Crystal; Case; Theory; Remark; Reaction energy relative to isolated adsorbed species, without coadsorbate interactions [eV]
reaction Ru(chd)* → Ru(cyclo[CH2CHCHCHCHCH])* + H* on Ru(0001); chd: 1,3-cyclohexadiene; optB88-vdW//rev-vdW-DF2; this method puts whole depositions too far uphill; -0.28